First-principles data

Formula; Symmetry; Functional; Magnetization M [μB/atom]
Y12Fe6Sn; Im-3; DFT (r2SCAN); 0.47
Ti12In3Ga; P4/mmm; DFT (r2SCAN); 1.13
Ti2Nb2In; #12; DFT (r2SCAN); 0.43
Sc5As2Se2; #64; DFT (r2SCAN); 0.00
TaFeRh2; #123; DFT (r2SCAN); 0.68
BaZnIrO5; C2/c; DFT (r2SCAN); 0.00
Ca19In8N7; Fm-3m; DFT (r2SCAN); 0.02
YCoNiGe2; #119; DFT (r2SCAN); 0.29
LaPtAlO6; #149; DFT (r2SCAN); 0.00
CuSn(NH3)2(OH)6; #2; r2SCAN+U+rVV10; 0.00
NaPuMoO4(SeO4); I-4; DFT (r2SCAN); 0.42
CsNaMnBr4; #11; r2SCAN+U+rVV10; 0.00
MnWF6; R-3; r2SCAN+U; 0.38
MgNi11; #12; DFT (r2SCAN); 0.58
La2ZrCu; #65; DFT (r2SCAN); 0.00
VPd4Au; #47; DFT (r2SCAN); 0.00
Ti2Co2Ni2GaAl; P-4m2; DFT (r2SCAN); 0.50
SrAg2TeO6; #14; DFT (r2SCAN); 0.00
HfCoAl; P-62m; DFT (r2SCAN); 0.10
KLiPuCl6; #163; r2SCAN+U; 0.44
Ni2CoSi; P21/m; DFT (r2SCAN); 0.43
Ti2Ni3Zn; P4/mmm; DFT (r2SCAN); 0.00
Zr4VZn3; #123; DFT (r2SCAN); 0.00
Fe19GaN5; #83; DFT (r2SCAN); 2.02
CsKNbCl6; P-31c; r2SCAN+rVV10; 0.11
Rb3HgNi2F9; #164; r2SCAN+U; 0.00
EuP5O14; #14; DFT (r2SCAN); 0.30
Ti4VN; Cmc21; DFT (r2SCAN); 0.18
Ca2ZrRuO6; #14; DFT (r2SCAN); 0.20
Cr2CoIr; #139; DFT (r2SCAN); 0.00
monoclinic ilvaite CaFe3Si2O8(OH); -; r2SCAN+U; 0.00
NaTl2NpTe4; #10; r2SCAN+rVV10; 0.00